First-principles data

Calculations on a neutral Au monovacancy in Ti$_2$MoAu (Fm$\bar{3}$m) (32-atom host supercell, chemical potentials taken from the elemental phases) with MACE-MPA-0 (machine-learned potential) yield a formation energy of 2.51 eV.

Calculations on Fe on the Mn site in TiMnO$_4$ (I$\bar{4}$m2) (substituted fraction x = 1/5) with AM05 yield a net spin moment of the cell of 15.92 μB and a largest spin moment on one atom of 3.037 μB.

Calculations on Ti$_3$NbNi$_4$ (I4mm) with r2SCAN yield a calculated band gap of 0.00 eV.

With PBEsol, we obtain for Te on the Ca site in scheelite calcium wolframate (substituted fraction x = 1/8) (remark: doubtful: two programs disagree under PBEsol) a substitution energy of 8.61 eV.